{"compound": "MgLa2Ir4Si3", "space_group": "C222", "system": "Ru_Ir (site 2 of 3), sublattice concentration 1/12", "method": "DFT-HSE06", "density of states N(E) averaged over approximately EF ± 0.4 eV [states/eV per atom]": 0.428}